{"compound": "the reaction Ir(hfac)* + O* → Ir(CF3C(O)CC(CF3)O)* + OH* on Ir(211)", "system": "hfac: hexafluoroacetylacetonate", "method": "RPBE//rev-vdW-DF2", "remark": "this method puts whole depositions too far uphill", "reaction energy E_rxn, non-interacting separate adsorbates [eV]": -0.01}
{"compound": "formation of cyclo[C(CH2CH3)CH2CH2CHCH]* and H* from cyclo[C(CH2CH3)CH2CH2CH2CH]* on the CoAl(110) facet with Al/Co termination", "method": "optB88-vdW//rev-vdW-DF2", "remark": "not checked against measurements", "reaction energy E_rxn, non-interacting separate adsorbates [eV]": -0.40}
{"compound": "dissociation of adsorbed CuCl into adsorbed Cu and Cl on Al-terminated θ-CuAl2(001)", "method": "RPBE//rev-vdW-DF2", "remark": "this method puts whole depositions too far uphill; the surface itself rearranges", "reaction energy E_rxn, non-interacting separate adsorbates [eV]": 0.04}
{"compound": "CH3C(CH3)O(ads) → CH3CCH3(ads) + O(ads) on Si-terminated C54-phase TiSi2(111)", "method": "optB88-vdW//rev-vdW-DF2", "remark": "not checked against measurements", "reaction energy E_rxn, non-interacting separate adsorbates [eV]": -0.54}
{"compound": "the reaction CH2C(O)CHC(CH)O* + O* → CH2C(O)CHC(C)O* + OH* on Mo(321)", "method": "rev-vdW-DF2", "remark": "not checked against measurements", "reaction energy E_rxn, non-interacting separate adsorbates [eV]": 0.16}
{"compound": "Si(111) surface with its remaining dangling bonds terminated by H", "system": "reaction Br* + H* → HBr(g) (recombinative desorption) at two neighbouring top atoms (Si-Br and Ge-H), periodic surface cell, 1.15 nm²", "method": "rev-vdW-DF2//r²SCAN+rVV10", "remark": "not checked against measurements; a state with two lone dangling bonds may have a lower, spin-polarized form", "overall reaction energy, products separated [eV]": 2.94, "reaction energy with products still adsorbed [eV]": 2.33, "desorption energy of the gas-phase product [eV]": 0.60}
{"compound": "methylated amorphous SiO2 (a model of SiOCH), with 2.8 Si-CH3 and 1.4 OH per nm²", "system": "reaction O-H* + SiMe3(NMe2) → O-SiMe3* + HNMe2 (SiMe3(NMe2) = (dimethylamino)trimethylsilane), 1.45 nm² cell", "method": "HSE06-D3(BJ)//r²SCAN+rVV10", "remark": "not checked against measurements; one patch of a glass that a learned potential made; the slab may have a lower form", "reaction energy before product desorption, relative to the separated reactants [eV]": -1.53, "energy of the separated products relative to the separated reactants [eV]": -1.07, "E_des of the gaseous product [eV]": 0.46}
{"compound": "clean (110) surface of tungsten", "system": "reaction [C3H9O3Si]* + HfCp(NMe2)3 → NMe2* + [C3H9O3Si]Hf(C5H5)(NMe2)2* (HfCp(NMe2)3 = (cyclopentadienyl)tris(dimethylamido)hafnium) at a full inhibitor layer of trimethoxy(phenyl)silane (bound by SiPh(OMe)3 → SiC9H13O3* + ½ H2; 1.3 per nm²), simulation cell cross-section 1.48 nm²", "method": "optB88-vdW//r²SCAN+rVV10", "remark": "not checked against measurements; a product has no bond to the surface, and might desorb; other bonds change too", "reaction energy before product desorption, relative to the separated reactants [eV]": -1.43}
{"compound": "otherwise clean Si(001)-2×1", "system": "reaction AlCl2* → AlCl* + Cl* (decomposition of an adsorbed fragment; the group's Cl moves to a surface Si atom that is two bonds from its site, and its Al atom bonds to a surface Si atom that is three or more bonds from its site) at the two atoms of one dimer (Si-AlCl2 and Si-Cl), 2.36 nm² cell", "method": "r²SCAN+rVV10", "remark": "not checked against measurements; the initial surface has a lower form; the surface rearranged as it relaxed", "energy of the products relative to the reactants [eV]": -0.02, "reaction energy into the product at the optimal site identified [eV]": -0.76}
{"compound": "reaction Rh(C2H4)2(Cp)* → Rh(C2H4)(Cp)* + C2H4* on Al/Rh-terminated RhAl(110)", "method": "RPBE//rev-vdW-DF2", "remark": "this method puts whole depositions too far uphill", "reaction energy E_rxn, non-interacting separate adsorbates [eV]": -0.61}
{"compound": "H–I bond scission of HI* to H* + I* over the Si termination of NbSi2(10-12)", "method": "rev-vdW-DF2", "remark": "not checked against measurements", "reaction energy E_rxn, non-interacting separate adsorbates [eV]": -1.76}
{"compound": "reaction Ti(NH2)CpCl* → TiCpCl* + NH2* on N/Ti-terminated TiN(100)", "method": "optB88-vdW//rev-vdW-DF2", "remark": "this method puts whole depositions too far uphill", "reaction energy E_rxn, non-interacting separate adsorbates [eV]": 1.13}
{"compound": "clean (0001) surface of ruthenium", "system": "reaction [C2H5S]* + HfCl4 → Cl* + [C2H5S]HfCl3 at a full inhibitor layer of ethanethiol (bound by EtSH → C2H5S* + ½ H2; 6.3 per nm²), less one molecule per cell,, simulation cell cross-section 1.57 nm²", "method": "rev-vdW-DF2//r²SCAN+rVV10", "remark": "not checked against measurements", "energy of the separated products relative to the separated reactants [eV]": 1.27}
{"compound": "dissociation of adsorbed CH2C(O)CHC(CH2)O into adsorbed CH2C(O)CHC(CH)O and H on CO-precovered Rh(111) (6.0 CO per nm²)", "system": "cell cross-section 1.01 nm^2", "method": "RPBE//rev-vdW-DF2", "remark": "not checked against measurements", "reaction energy E_rxn, non-interacting separate adsorbates [eV]": 0.23}
{"compound": "CH3CCH* dissociation to CH3CC* and H* on the Mo/N termination of β-Mo2N(001)", "method": "optB88-vdW//rev-vdW-DF2", "remark": "not checked against measurements", "reaction energy E_rxn, non-interacting separate adsorbates [eV]": -0.03}
{"compound": "amorphous silicon oxyfluoride (SiOF) whose F atomic fraction is 7% (represented by Si36F8O68)", "system": "reaction Si-F + H2 → Si-H + HF of one molecule with one Si-F bond, attack at Si with bonds of 1.59 Å to F and 1.61, 1.61 and 1.61 Å to O, leaving F attached to 1 Si, at one 1.59 Å bond selected for a low-energy TS", "method": "r²SCAN+rVV10", "remark": "this method missed its lab check on reaction energies; the glass is a bond-switching model", "final-state energy relative to the free reactant molecule and pristine glass (by-product in the gas phase, negative if exoergic) [eV]": 1.51}
{"compound": "a-HfO2 (6.7 OH/nm²)", "system": "reaction SiH4 → SiH3* + H*, simulation cell cross-section 1.19 nm²", "method": "optB88-vdW//r²SCAN+rVV10", "remark": "not checked against measurements; one patch of a glass that a learned potential made; other bonds change too", "reaction energy before product desorption, relative to the separated reactants [eV]": 0.39}
{"compound": "the reaction Ta(CH3)3Cl2* → Ta(CH2)(CH3)2Cl2* + H* on Si-terminated TaSi2(10-12)", "method": "rev-vdW-DF2", "remark": "this method puts whole depositions too far uphill", "reaction energy E_rxn, non-interacting separate adsorbates [eV]": -0.58}
{"compound": "BBB(ads) → B2(ads) + B(ads) on NiAl(110) with mixed Al/Ni termination", "method": "r²SCAN+rVV10//rev-vdW-DF2", "remark": "not checked against measurements; the surface itself rearranges", "reaction energy E_rxn, non-interacting separate adsorbates [eV]": 0.01}
{"compound": "the reaction Al(CH3)2F* → Al(CH3)2* + F* on Al-terminated Al3Ti(110)", "method": "RPBE//rev-vdW-DF2", "remark": "this method puts whole depositions too far uphill", "reaction energy E_rxn, non-interacting separate adsorbates [eV]": 0.33}
{"compound": "the reaction cyclo[CH(SiCl2)CHCHCHCH]* → cyclo[CH(SiCl)CHCHCHCH]* + Cl* on Si-terminated CoSi2(111)", "method": "rev-vdW-DF2", "remark": "not checked against measurements", "reaction energy E_rxn, non-interacting separate adsorbates [eV]": 0.08}
{"compound": "the reaction CHCN* → CH* + CN* on Ni(111)", "method": "RPBE//rev-vdW-DF2", "remark": "not checked against measurements", "reaction energy E_rxn, non-interacting separate adsorbates [eV]": -0.22}
{"compound": "Nb(110) + 0.8 Cl nm⁻² (terrace)", "system": "etch step *NbCl2 + *Cl → NbCl3(g) (the Nb is an adatom, and takes Cl from the terrace), 1.23 nm^2 surface supercell", "method": "r²SCAN+rVV10", "remark": "not checked against measurements", "ΔE_rxn (to adsorbed products) [eV]": 0.60, "reaction energy to the adsorbed product in its lowest form found [eV]": 0.40}
{"compound": "AlH(CH3)F(ads) → AlH(CH3)(ads) + F(ads) on IrAl(110) with mixed Al/Ir termination", "method": "r²SCAN+rVV10//rev-vdW-DF2", "remark": "this method puts whole depositions too far uphill; a bond is so stretched that an adsorbate may be little more than its pieces", "reaction energy E_rxn, non-interacting separate adsorbates [eV]": 1.08}